DFT results

hydrogen interstitial defect in amorphous In-Ga-Zn oxide of metal composition In:Ga:Zn = 5:1:3 by HSE06 hybrid DFT (remark: a learned potential made the glass; not checked against measurements; only 4 of 24 sites gave a value; in r2SCAN it would probably ionise first at some sites; a larger cell would probably lower r2SCAN's barrier at most sites) → inter-site standard deviation of the lowest single-step barrier, metal-bound H to hydroxyl, charge -1 0.14 eV
nitrogen incorporated in place of oxygen in an amorphous oxide of In, Ga and Zn in the atomic ratio 3:2:1, at an O site originally bonded to Ga at 1.97 Å, In at 2.12 Å, In at 2.19 Å, In at 2.22 Å by DD-PBE0 (remark: a learned potential made the glass; not checked against measurements, and a related check on crystals missed; one site in one model) → (−/+) level's depth below the conduction band minimum 1.21 eV, (−/+) level relative to the valence band maximum 2.03 eV
a 5-atom Ta cluster on hydroxylated α-Al2O3(0001), with 15.3 bridging OH per nm², unreacted with the surface by rev-vdW-DF2 (remark: the same calculation in r2SCAN+rVV10 missed its lab check; rests on an intact structure that is metastable against reacting with the surface; the flat form isn't level) → energy of the heaped or upright form less the flat-lying form -2.96 eV
substitutional Cl on Al sites at the NiAl(110)/O-terminated α-quartz SiO2(0001) coincidence interface, substituting for Al 0.4 Å from the interface plane, one solute atom per 1.74 nm², matched at 15:8 surface cells, rotated by 30°, SiO2 strained by 2.9% and 0.8% by r2SCAN meta-GGA (remark: not checked against measurements; an idealized interface, with no sites tried inside the SiO2; the partner has distorted; a lower, rearranged form isn't counted; the solute relaxes over 1 Å off that site) → ΔE_seg from a substitutional site in bulk NiAl (negative = attractive) -3.10 eV
isolated slab with 8 metal-atom layers built from bulk ferroelectric Pca21 HfO2 in the (111) orientation, polar axis c, with 4 H2O taken up on each face per 45 Å² cell by r2SCAN+rVV10 (remark: not checked against measurements) → polar displacement in the middle of the film as a fraction of the bulk value, along the bulk displacement direction 74 %, size of the in-plane polar shift between the cation and anion sublattices in the middle of the film 0.217 angstrom, relative cation–anion displacement at the centre of the film (positive for cations shifted towards the positive surface) 0.062 angstrom
silicon-I, Pd_Si, charge -1, spin 1/2, about C1 symmetry, nucleus: Si with 4 Si at 2.34 to 2.36 Å, 3.85 Å from the atom with the most spin by PBEsol on HSE06 geometries (remark: not the lowest state that a search found; the ground state is unsure; rough, as it's sensitive to the k-mesh; the isotropic part lacks core polarization) → Fermi-contact hyperfine coupling a for silicon-29 -16.9 MHz, ²⁹Si anisotropic hyperfine parameter b (with A∥ = a + 2b) -2.09 MHz
bare W(110) slab, MoOF4 adsorbed on a full inhibitor layer of acetic acid (bound by AcOH → C2H3O2* + ½ H2; 7.4 per nm²), 1.48 nm² cell by transition-state theory on optB88-vdW//r2SCAN+rVV10 (remark: not checked against measurements; each molecule is taken to wait as the bound ion; the adsorbed precursor is ionized, so this holds only at about one per cell; with estimated vibrations) → molecular desorption activation energy from the local Arrhenius slope at 400 °C 1.28 eV, log10 of the first-order rate constant for molecular desorption in s⁻¹ at 250 °C 3.6, log10 of the first-order rate constant for molecular desorption in s⁻¹ at 400 °C 6.3, log10 of the first-order rate constant for molecular desorption in s⁻¹ at 550 °C 8.1
CH3C(O)N adsorbed on Co(0001) by r2SCAN+rVV10//rev-vdW-DF2 (remark: the same calculation in rev-vdW-DF2 missed its lab check) → E_form using CH4, NH3, H2O and H2 gases as references 2.04 eV